Computed values

C2H5-precovered Ru(10-15) (5.9 C2H5 per nm²) with adsorbed NH2, 1.35 nm² cell by r2SCAN+rVV10//rev-vdW-DF2 (remark: the same calculation in rev-vdW-DF2 missed its lab check on clean surfaces; the layer has a lower arrangement that the search missed; the search may have missed a lower arrangement of the layer) => energy of formation from NH3(g) and H2(g) -0.75 eV, adsorption energy penalty vs. the clean surface (positive = weaker binding) 0.61 eV
F interstitial in amorphous In2O3, at a site where it rests at charge -1 as a fluoride ion, with F bonded to In at 2.15 Å, In at 2.17 Å, Fermi level at the conduction band minimum, against ½F2 by HISS (remark: a learned potential made the glass; not checked against measurements; one site in one model) => energy of formation for charge state -1 -3.21 eV
SiH3SiH2 on Mo(111) by rev-vdW-DF2 (remark: this method missed its lab check; some starts fell apart, so it may be short-lived) => energy of formation from SiH4(g) and H2(g) -2.92 eV
Ni(acac) adsorbed on Si-terminated NiSi2(111), acac: acetylacetonate by optB88-vdW//rev-vdW-DF2 (remark: the same calculation in rev-vdW-DF2 missed its lab check) => formation energy referenced to solid Ni and gas-phase CH4, H2O and H2 3.39 eV
CH3NHCH on Ni(111) by RPBE//rev-vdW-DF2 (remark: the same calculation in rev-vdW-DF2 missed its lab check) => ΔEf (vs. CH4(g), NH3(g), H2(g)) 3.01 eV
interstitial H in amorphous In-Zn-O with an In/Zn atomic ratio of 1/3, mean over 14 sites with 2 Zn around the site, Fermi level at the conduction band minimum, against ½H2 by HSE06 hybrid DFT (remark: a learned potential made the glass; not checked against measurements; some of its traps are shallow in r2SCAN, and may ionise in a larger cell) => DFE in charge state -1 (hydride only in charge state -1) 1.40 eV
CHNH2/RhSi(011) (MnP-type, Si-terminated, axes b < a < c) by RPBE//rev-vdW-DF2 (remark: the same calculation in rev-vdW-DF2 missed its lab check) => ΔEf (vs. CH4(g), NH3(g), H2(g)) 1.80 eV
CH3CHOH on Co(0001) by rev-vdW-DF2 (remark: this method missed its lab check) => ΔEf (vs. CH4(g), H2O(g), H2(g)) 1.67 eV
CCHCHCHCHC(ads) on Si-terminated TiSi2(111), C54 phase by RPBE//rev-vdW-DF2 (remark: the same calculation in rev-vdW-DF2 missed its lab check) => energy of formation from CH4(g) and H2(g) 9.13 eV
an O vacancy near the interface of Al2O3 on Al0.25Ga0.75N(0001), 3.9 Å into the amorphous Al2O3 from interface 2, the N face, (000-1), of Al0.25Ga0.75N against Al2O3, at a site bonded to 4 Al, Fermi level at the VBM of Al0.25Ga0.75N, against O2 molecules by r2SCAN meta-GGA (remark: one site in one model; a lower structure may be missing; not checked against measurements) => formation energy for a defect charge of +2 0.37 eV
CH3CCHCCH2 adsorbed on Al/Co-terminated CoAl(110) by RPBE//rev-vdW-DF2 (remark: the same calculation in rev-vdW-DF2 missed its lab check) => energy of formation from CH4(g) and H2(g) 6.19 eV
F_i in low-density a-InGaZnO4 (ρ = 5.24 g/cm³), at a site where it rests at charge -1 as a fluoride ion, with F bonded to Ga at 2.00 Å, In at 2.13 Å, Fermi level at the conduction band minimum, against ½F2 by HSE06 (relaxed in HSE06) (remark: a learned potential made the glass; not checked against measurements; one site in one model) => energy of formation for charge state -1 -3.51 eV
Ti(CH3NCH2)(N(CH3)2)2Cp adsorbed on Al-terminated Al3Ti(110) by RPBE//rev-vdW-DF2 (remark: the same calculation in rev-vdW-DF2 missed its lab check) => formation energy referenced to solid Ti and gas-phase CH4, NH3 and H2 13.43 eV
fluorine substituting for oxygen in amorphous gallium zinc oxide with Ga:Zn = 5:1, at an O site originally bonded to Ga at 1.82 Å, Ga at 1.84 Å, Ga at 1.95 Å, Fermi level at the conduction band minimum, against ½F2 and ½O2 by HSE06 (relaxed in HSE06) (remark: a learned potential made the glass; not checked against measurements; one site in one model; may include the glass's own relaxation) => energy of formation for charge state +1 0.58 eV
nitrogen incorporated in place of oxygen in an amorphous oxide of In, Ga and Zn in the atomic ratio 1:4:1, at an O site originally bonded to Ga at 1.83 Å, Ga at 1.92 Å, Ga at 2.15 Å, Fermi level at the conduction band minimum, against ½N2 and ½O2 by DD-PBE0 (remark: a learned potential made the glass; not checked against measurements, and a related check on crystals missed; one site in one model; includes a lasting rearrangement of the glass) => energy of formation for charge state +1 6.03 eV
cyclo-C(CCH2)CCHCHCH/NiSi(111) (Ni/Si termination) by optB88-vdW//rev-vdW-DF2 (remark: the same calculation in rev-vdW-DF2 missed its lab check) => energy of formation from CH4(g) and H2(g) 7.49 eV
CH3N(C)CH adsorbed on Rh(111) by r2SCAN+rVV10//rev-vdW-DF2 (remark: the same calculation in rev-vdW-DF2 missed its lab check; the slab's lower magnetic state isn't used) => ΔEf (vs. CH4(g), NH3(g), H2(g)) 3.86 eV
single hydrogen atom at an oxygen vacancy site in amorphous In-Ga-Zn oxide, cation ratio In:Ga:Zn = 1:3:6, mean over 3 sites with 2 Ga + 2 Zn around the site, Fermi level at the conduction band minimum, against ½O2 and ½H2 by HSE06 hybrid DFT (remark: a learned potential made the glass; not checked against measurements) => energy of formation for charge state +1 3.59 eV
CCHCHCC adsorbed on Al/Sc-terminated Al3Sc(111) by RPBE//rev-vdW-DF2 (remark: the same calculation in rev-vdW-DF2 missed its lab check) => energy of formation from CH4(g) and H2(g) 8.23 eV
CF2C(O)CCO on Cu(111) by RPBE//rev-vdW-DF2 (remark: the same calculation in rev-vdW-DF2 missed its lab check) => energy of formation from H2O(g), CH4(g), HF(g) and H2(g) 10.43 eV
chlorine incorporated in place of oxygen in an amorphous oxide of In, Ga and Zn in the atomic ratio 1:1:4, at an O site originally bonded to Ga at 1.85 Å, Ga at 1.85 Å, Zn at 1.92 Å, Fermi level at the conduction band minimum, against ½Cl2 and ½O2 by HSE06 (relaxed in HSE06) (remark: a learned potential made the glass; not checked against measurements; one site in one model; includes a lasting rearrangement of the glass) => energy of formation for charge state -1 3.78 eV
interstitial O in amorphous In-Ga-Zn oxide (In:Ga:Zn = 3:2:1), at a site where it rests at charge 0 as a peroxide ion, with O bonded to Zn at 2.10 Å, In at 2.13 Å, In at 2.37 Å, and O bonded to Ga at 2.08 Å, In at 2.27 Å, In at 2.58 Å, Fermi level at the conduction band minimum, against ½O2 by HSE06 hybrid DFT (remark: a learned potential made the glass; not checked against measurements, and a related check on crystals missed; one site in one model) => energy of formation for charge state 0 1.03 eV, energy of formation for charge state -2 -0.44 eV
one added water molecule (whole or as two hydroxyls) in amorphous In-Ga-Zn oxide (In:Ga:Zn = 5:1:6), at a site beside a void where it rests at charge 0 as two hydroxyls, with O bonded to Zn at 2.01 Å, Zn at 2.18 Å, In at 2.21 Å, and O bonded to Ga at 2.04 Å, In at 2.35 Å, Zn at 2.38 Å, Fermi level at the conduction band minimum, against water vapour by r2SCAN meta-GGA (remark: a learned potential made the glass; not checked against measurements, and a related check on crystals missed; without dispersion; one site in one model; includes a lasting rearrangement of the glass) => energy of formation for charge state 0 -1.06 eV
CHC adsorbed on W(110) by optB88-vdW//rev-vdW-DF2 (remark: the same calculation in rev-vdW-DF2 missed its lab check) => energy of formation from CH4(g) and H2(g) 0.81 eV
an interstitial O2 molecule in amorphous In-Ga-Zn oxide (In:Ga:Zn = 3:1:2), at a site beside a void where it rests at charge 0 as a triplet O2 molecule, with O bonded to no metal, and O bonded to no metal, Fermi level at the conduction band minimum, against O2 gas by HISS (remark: a learned potential made the glass; not checked against measurements, and a related check on crystals missed; without dispersion; one site in one model) => energy of formation for charge state 0 0.12 eV, energy of formation for charge state -1 -0.20 eV
H(ads) on Ir(111) with an existing NH coverage of 3.9 nm⁻², 1.03 nm² cell by r2SCAN+rVV10//rev-vdW-DF2 (remark: the same calculation in rev-vdW-DF2 missed its lab check on clean surfaces; the layer has a lower arrangement that the search missed; the search may have missed a lower arrangement of the layer) => formation energy referenced to gas-phase H2 -0.53 eV, adsorption energy penalty vs. the clean surface (positive = weaker binding) 0.09 eV
AlH(acetylacetonato) adsorbate on Al/Rh-terminated RhAl(110), acac: acetylacetonate by r2SCAN+rVV10//rev-vdW-DF2 (remark: the same calculation in rev-vdW-DF2 missed its lab check) => formation energy referenced to solid Al and gas-phase CH4, H2O and H2 1.81 eV
interstitial N2 in amorphous In-Zn-O (In:Zn = 1:5), at a site beside a void where it rests at charge 0 as an N2 molecule, with N bonded to Zn at 2.33 Å, Zn at 2.47 Å, and N bonded to Zn at 2.40 Å, Zn at 2.45 Å, Fermi level at the conduction band minimum, against N2 gas by HISS (remark: a learned potential made the glass; not checked against measurements; without dispersion; one site in one model) => energy of formation for charge state 0 2.51 eV
interstitial O in amorphous In-Ga oxide (In:Ga = 1:1), at a site where it rests at charge 0 as a peroxide ion, with O bonded to Ga at 1.92 Å, In at 2.27 Å, and O bonded to Ga at 1.91 Å, Ga at 2.05 Å, Fermi level at the conduction band minimum, against ½O2 by HISS (remark: a learned potential made the glass; not checked against measurements, and a related check on crystals missed; a single hole may be bound too weakly; one site in one model) => energy of formation for charge state -1 0.14 eV
nitrogen incorporated in place of oxygen in an amorphous oxide of In, Ga and Zn in the atomic ratio 2:1:3, at an O site originally bonded to Zn at 1.88 Å, Zn at 1.92 Å, In at 2.04 Å, Fermi level at the conduction band minimum, against ½N2 and ½O2 by HISS (remark: a learned potential made the glass; not checked against measurements, and a related check on crystals missed; one site in one model) => energy of formation for charge state -1 4.20 eV
CCHC/TiSi(210) (Si termination, lattice parameters b < c < a) by r2SCAN+rVV10//rev-vdW-DF2 (remark: the same calculation in rev-vdW-DF2 missed its lab check) => energy of formation from CH4(g) and H2(g) 4.63 eV
adsorbed atomic H on Si-terminated, (112)-oriented tetragonal MoSi2 predosed with Mo to a coverage of 19.4 × 10¹⁴ atoms/cm², 1.24 nm² cell by RPBE//rev-vdW-DF2 (remark: the same calculation in rev-vdW-DF2 missed its lab check on clean surfaces; an adsorbed state may be short-lived) => formation energy referenced to gas-phase H2 -0.58 eV, adsorption energy penalty vs. the clean surface (positive = weaker binding) -0.11 eV